- tetragonal Mg3TiPd4 (P4/mmm): PBEsol (remark: doubtful) mean density of states in a window of roughly ±0.2 eV centred on EF 0.594 states/eV per atom
- monoclinic Y4BiP2Se (P2/m): HSE06 mean density of states in a window of roughly ±0.2 eV centred on EF 0.233 states/eV per atom
- trigonal HfZrS2Te2 (P-3m1), +0.5% equibiaxial strain in (0001): HSE06 mean density of states in a window of roughly ±0.2 eV centred on EF 0.227 states/eV per atom
- monoclinic Ti2VCN2 (Cm): BLYP mean density of states in a window of roughly ±0.2 eV centred on EF 0.794 states/eV per atom, largest single-site spin moment (m_max) 0.004 Bohr magnetons
- orthorhombic AlBNP (Pmm2), uniaxial strain ∥ [001]: +1.2%: r2SCAN mean density of states in a window of roughly ±0.2 eV centred on EF 0.160 states/eV per atom, avg. Fermi velocity vF 8.514 10⁵ m/s, free-carrier plasma energy averaged over all directions 5.604 eV, directionally averaged resistivity–mean free path product 15.05 10⁻¹⁶ Ω m², energy difference ΔE with respect to the unstrained lattice 1.082 meV per atom, σ_uniaxial (tensile > 0) 2.448 GPa
- orthorhombic Y2CoRu3P4 (C222): HSE06 mean density of states in a window of roughly ±0.2 eV centred on EF 0.241 states/eV per atom
- tetragonal TiPd2Sb (P4/mmm): MS-B86bl mean density of states in a window of roughly ±0.2 eV centred on EF 0.514 states/eV per atom, avg. Fermi velocity vF 3.494 10⁵ m/s
- tetragonal Cu3Ni (I4/mmm): r2SCAN mean density of states in a window of roughly ±0.2 eV centred on EF 0.435 states/eV per atom, avg. Fermi velocity vF 5.734 10⁵ m/s, free-carrier plasma energy averaged over all directions 6.250 eV, intraband plasma energy for polarisation parallel to the basal plane 6.098 eV, ħω_p,c 6.542 eV, directionally averaged resistivity–mean free path product 8.227 10⁻¹⁶ Ω m²
- rhombohedral Ag4SrSb2 (R-3m), keeping the Ag4SrAs2 lattice: PBEsol mean density of states in a window of roughly ±0.2 eV centred on EF 0.182 states/eV per atom
- tetragonal PtAu4 (I4/m), +1.5% equibiaxial strain in (100): r2SCAN mean density of states in a window of roughly ±0.2 eV centred on EF 0.311 states/eV per atom, energy difference ΔE with respect to the unstrained lattice 2.087 meV per atom, avg. in-plane stress (+ = tension) 1.237 GPa
- NiAuSn (I4/mmm), +0.75% uniaxial strain along [100]: rev-vdW-DF2 mean density of states in a window of roughly ±0.2 eV centred on EF 0.668 states/eV per atom
- tetragonal Ti4MoCu3 (P4/mmm): PBEsol+SOC mean density of states in a window of roughly ±0.2 eV centred on EF 1.018 states/eV per atom, largest single-site spin moment (m_max) 0.612 Bohr magnetons, highest atom-resolved orbital moment mL in absolute value 0.006 Bohr magnetons
- cubic TaNb3C4 (Pm-3m): rSCAN mean density of states in a window of roughly ±0.2 eV centred on EF 0.352 states/eV per atom
- cubic MgYZnGa (F-43m), keeping the MgYAuGa lattice: WC mean density of states in a window of roughly ±0.2 eV centred on EF 0.240 states/eV per atom, avg. Fermi velocity vF 5.340 10⁵ m/s
- orthorhombic Ga3AlBi3N (Pmm2): r2SCAN mean density of states in a window of roughly ±0.2 eV centred on EF 0.298 states/eV per atom
- trigonal NbTiN (P31m), keeping the NbVN lattice: TM mean density of states in a window of roughly ±0.2 eV centred on EF 0.428 states/eV per atom
- tetragonal Ta3Mo2Rh (P4/mmm): PBEsol mean density of states in a window of roughly ±0.2 eV centred on EF 0.666 states/eV per atom, modulus of rigidity (Hill average) 78.44 GPa, E_VRH 212.9 GPa, c11 389.6 GPa, c12 200.9 GPa, c13 160.4 GPa
- V2CGa (R-3m): PBEsol mean density of states in a window of roughly ±0.2 eV centred on EF 0.598 states/eV per atom, avg. Fermi velocity vF 3.235 10⁵ m/s, modulus of rigidity (Hill average) 97.63 GPa, E_VRH 248.6 GPa, c11 347.5 GPa, c12 92.37 GPa
- orthorhombic Mg2ZnIn (Cmmm): HSE06 (remark: doubtful) mean density of states in a window of roughly ±0.2 eV centred on EF 0.271 states/eV per atom
- rhombohedral Cd4SnS4Te (R3m): HSE06 mean density of states in a window of roughly ±0.2 eV centred on EF 0.068 states/eV per atom
- hexagonal HfZrPtN (P-6m2): HSE06 mean density of states in a window of roughly ±0.2 eV centred on EF 0.581 states/eV per atom
- tetragonal PtNiSi2 (P4mm): rMS-RPBEl mean density of states in a window of roughly ±0.2 eV centred on EF 0.260 states/eV per atom, avg. Fermi velocity vF 5.632 10⁵ m/s
- hexagonal MgNi2Zn3 (P6/mmm): HSE06 mean density of states in a window of roughly ±0.2 eV centred on EF 0.371 states/eV per atom, modulus of rigidity (Hill average) 46.43 GPa, E_VRH 120.8 GPa, c11 147.2 GPa, c12 68.91 GPa, c13 70.04 GPa
- NiAs-type NbS (P63/mmc), +1.5% biaxial strain in the (10-10) plane: LDA mean density of states in a window of roughly ±0.2 eV centred on EF 0.663 states/eV per atom, avg. Fermi velocity vF 5.128 10⁵ m/s, energy difference ΔE with respect to the unstrained lattice 6.491 meV per atom, avg. in-plane stress (+ = tension) 4.689 GPa
- hexagonal YRuZn (P-6m2): PBEsol mean density of states in a window of roughly ±0.2 eV centred on EF 0.401 states/eV per atom, avg. Fermi velocity vF 5.491 10⁵ m/s, free-carrier plasma energy averaged over all directions 4.464 eV, intraband plasma energy for polarisation parallel to the basal plane 4.499 eV, ħω_p,c 4.394 eV, directionally averaged resistivity–mean free path product 15.24 10⁻¹⁶ Ω m²
- hexagonal TiPtAl (P63/mmc): r2SCAN mean density of states in a window of roughly ±0.2 eV centred on EF 0.618 states/eV per atom
- orthorhombic Sc4Mo2AsTe (Cmmm): HSE06 mean density of states in a window of roughly ±0.2 eV centred on EF 1.014 states/eV per atom
- Ti3C (R-3c), on the lattice of Ti3O: optB88-vdW mean density of states in a window of roughly ±0.2 eV centred on EF 0.851 states/eV per atom
- orthorhombic NbTi2CN2 (Amm2): r2SCAN mean density of states in a window of roughly ±0.2 eV centred on EF 0.633 states/eV per atom, free-carrier plasma energy averaged over all directions 3.086 eV, directionally averaged resistivity–mean free path product 13.45 10⁻¹⁶ Ω m²
- cubic MgHfAu2 (Fm-3m): LDA mean density of states in a window of roughly ±0.2 eV centred on EF 0.478 states/eV per atom, avg. Fermi velocity vF 6.697 10⁵ m/s
- cubic ScPdAgZn (F-43m): r2SCAN mean density of states in a window of roughly ±0.2 eV centred on EF 0.504 states/eV per atom, avg. Fermi velocity vF 6.474 10⁵ m/s, free-carrier plasma energy averaged over all directions 6.043 eV, directionally averaged resistivity–mean free path product 9.379 10⁻¹⁶ Ω m²
- LaIrGe2Si (I4mm): optB88-vdW mean density of states in a window of roughly ±0.2 eV centred on EF 0.339 states/eV per atom